DFT results

Within r2SCAN+rVV10, Rb₃GePSe₇ (P1̄) is found to have a principal EFG component V_zz at the Ge site of -6.82 ×10²¹ V/m², a quadrupole asymmetry parameter for germanium of 0.47, an absolute value of eQV_zz/h at the germanium nucleus of 32.3 MHz, a maximum germanium nuclear quadrupole resonance (NQR) frequency of 5.29 MHz, a principal EFG component V_zz at the P site of 2.85 ×10²¹ V/m² and a quadrupole asymmetry parameter for phosphorus of 0.47.